DFT (r2SCAN) gives Nb [Im-3m] an average DOS within approximately ±0.2 eV of the Fermi level of 1.479 states/eV per atom and an average electron speed at the Fermi level of 5.764 10⁵ m/s.
hybrid DFT (HSE06) predicts that hexagonal CdS (cadmium sulphide) [P6₃mc, No. 186] (in the CdSe lattice) has a calculated smallest valence-to-conduction band gap at the same k-point of 1.920 eV. As measured, unstrained CdS (P63mc) has a band gap of 2.4 eV (295 K).